AM05 predicts that La3OSn (space group Pm-3m, #221) (remark: without LO-TO splitting) has a highest zone-center phonon of 360 cm⁻¹.
AM05 gives niobium diphosphide (NbP2) (space group C2/m, #12) (+1.2% uniaxial strain parallel to [010]) an energy relative to the unstrained cell of 1.553 meV/atom and a uniaxial stress, positive in tension of 2.898 GPa.
HSE06 hybrid DFT gives CsS2Sc (space group P6_3/mmc, #194) (at a pressure of 3 GPa) a calculated smallest direct gap of 3.542 eV.
DFT (PBEsol) gives W2C (space group P-31m) a resistivity from phonons at 300 K (in the basal plane) of 39.07 μΩ cm, a resistivity from phonons at 300 K (along c) of 38.11 μΩ cm, an electron-phonon coupling constant λ of 0.912 and an electrons' mean free path at 300 K of 2.728 nm. In the lab, W2C (hexagonal) shows a resistivity of 81 μΩ cm. In the lab, W2C (phase not stated) shows a resistivity of 80 μΩ cm (approximate).
DFT (PBEsol) gives Na3IF2 (space group P-3m1) (remark: doubtful) a hole mass (harmonic mean over directions) of 0.498 m_e.
DFT (PBEsol) predicts that CuGeLa (space group P-6m2, #187) has a phonon-limited resistivity at 300 K of 56.1 μΩ cm.
DFT (PBEsol) gives Al5Mo (space group P-62m, #189) an elastic constant C33 of 180.1 GPa, an elastic constant C44 of 40.62 GPa, a Drude plasma energy (mean over directions) of 4.130 eV, a Drude plasma energy (in the basal plane) of 3.714 eV, a Drude plasma energy (along c) of 4.858 eV and a resistivity times mean free path, ρλ (mean over directions) of 12.89 10⁻¹⁶ Ω m².
HSEsol gives MgCu4Sn (space group F-43m) (+2% biaxial strain in the (001) plane) a lowest optical phonon at the zone centre (negative if imaginary) of 68.64 cm⁻¹.
HSE06 hybrid DFT predicts that Pt2SrYZn2 (space group P-3m1, #164) (remark: doubtful) has a density of states within about 0.2 eV of the Fermi level of 0.650 states/eV per atom.
r2SCAN meta-GGA predicts that Mg2Zn2TeS3 (space group Cm) has a mean distance from the Mg site to its 4 nearest neighbours of 2.525 Å.
DFT (PBEsol) gives LaNO2Ti (space group I2_12_12_1, #24) (remark: doubtful: two programs disagree under PBEsol) a static dielectric constant of 274.9.
DFT (PBEsol) predicts that Au3CaTi2 (space group P4/mmm, #123) has a volume of 18.6 Å³ per atom.
r2SCAN meta-GGA gives AlFe2Zr2 (space group Immm, #71) (+3% uniaxial strain parallel to [100]) a lowest optical phonon at the zone centre (negative if imaginary) of 139.8 cm⁻¹.
DFT (PBEsol) gives F5SrTi (space group C2/c, #15) (at a pressure of 3 GPa) (remark: without LO-TO splitting) a highest zone-center phonon of 584 cm⁻¹.
DFT (PBEsol) predicts that SrY2F8 (space group C2/m) has a formation energy of -4.10 eV per atom.
r2SCAN meta-GGA gives Ge2PbPt3Ti3 (space group I-4m2, #119) a lowest optical phonon at the zone centre (negative if imaginary) of 67.90 cm⁻¹.